DFT results

r2SCAN+U predicts that NiO2 (#205) has a shear modulus μ of 98 GPa and a Young's modulus of 250 GPa. PBEsol predicts that Nb3Mo2Ru2Ga2 (#139) has a shear modulus μ of 84 GPa and a Young's modulus of 224 GPa.